Calculated properties

| Crystal | Symmetry | System | Functional | Reciprocal of the direction-averaged inverse hole effective mass [m₀] | Elastic strain energy [meV atom⁻¹] | Average in-plane normal stress (+ tensile, − compressive) [GPa] |
|---|---|---|---|---|---|---|
| Cd3HgS4 | Amm2 | +0.75% biaxial strain in the (010) plane | DFT-LDA | 0.334 | 0.699 | 0.596 |